DFT results

ZrSi2O6 (space group C2), +3.6% uniaxial strain along [010] / GGA-PBEsol / strain energy per atom 2.341 meV/atom / uniaxial stress σ (positive in tension) 1.488 GPa
InAlPAs (space group No. 25), (001) in-plane biaxial strain of +1.5% / HSE06@PBE / calculated band gap 1.78 eV
Zn2GeSiN4 (space group No. 7), uniaxially strained by +2% along [001] / GGA-PBEsol / m_e* 0.25 m₀
rhombohedral CrBr3, uniaxially strained by -0.5% along [1-100] / rev-vdW-DF2 / mean transverse strain ε_trans 0.110 %
Sn2Pt2S7Se (space group No. 156) / PBE+D3(BJ) / direction-averaged hole mass m_h (harmonic mean) 1.263 m₀
Li2Sn2O5 (space group No. 37), uniaxially strained by +1.5% along [010] / HSE06@PBE / calculated band gap 3.54 eV
famatinite Cu3SbS4, (100) plane strained biaxially by +3%, remaining dimensions unchanged / r²SCAN / average nearest-neighbor distance 2.354 angstrom / shortest S–neighbor distance in the first coordination shell 2.335 angstrom / longest center-to-vertex distance in the S coordination polyhedron 2.477 angstrom
InH2F (space group No. 123), uniaxially strained by -1.5% along [001] / GGA-PBEsol / D(E) averaged from about 0.2 eV below to about 0.2 eV above E_F 0.067 states/eV per atom / strain energy per atom 2.636 meV/atom / uniaxial stress σ (positive in tension) -3.680 GPa
GeSi15 (space group No. 38), (010) in-plane biaxial strain of +0.5% / Tersoff (force field) / strain energy per atom 0.579 meV/atom / mean biaxial stress (tension positive) 0.942 GPa
ScGaAlN3 (space group No. 156) / GGA-PBEsol / calculated minimum vertical band gap 1.946 eV
AgGaS2 (space group No. 115) / r²SCAN / E_form -0.61 eV atom⁻¹ [experiment: AgGaS2 (I-42d): formation enthalpy -302.8 kJ/mol (298 K, EMF)]
CoAuIn2 (space group No. 65), (100) in-plane biaxial strain of +3% / r²SCAN+rVV10 / magnetic moment per atom 0.40 μB per atom
Pb2ScSbO6 (space group No. 38) / HSEsol / calculated band gap 2.28 eV
ZrPtS4 (space group No. 10) / HSE06@PBE (remark: doubtful: the step to a band edge, which was taken from another method's bands, may not hold here) / calculated band gap 1.23 eV
HfZrSeS3O2, sheet, -2% biaxial strain in its plane / GLLB-SC / direction-averaged hole mass m_h (harmonic mean) 0.397 m₀
CoAg (space group No. 10) / DFT-LDA / calculated band gap 0.00 eV
vacancy-ordered double perovskite Cs2SnCl6 (space group Fm-3m), +0.75% biaxial strain in the (001) plane / AM05 / strain energy per atom 0.062 meV/atom / mean biaxial stress (tension positive) 0.087 GPa
Cd4S2SeTe (space group No. 6) / Stillinger-Weber (force field) / minimum optical phonon frequency ω_min at the Γ point (imaginary modes negative) 69.61 cm-1
ThOs2Si2 (space group No. 139) / DFT-LDA / calculated band gap 0.00 eV
CoIn2TiN4 (space group No. 187) / PET-OMat-S (machine-learned potential) / bulk modulus 134 GPa
SnGeS2 (space group Cmc21) / rev-vdW-DF2 / direction-averaged hole mass m_h (harmonic mean) 0.352 m₀
InBNP (space group P3m1) / GGA-PBEsol / minimum optical phonon frequency ω_min at the Γ point (imaginary modes negative) 127.6 cm-1
AlInGa2P3As (space group No. 46) / PET-OMat-S (machine-learned potential) / energy difference ΔE with respect to the Pm ordered configuration -6.444 meV/atom
HfWO4 (space group No. 123), (110) in-plane biaxial strain of +2% / RPBE / V/N 10.9 Å³ per atom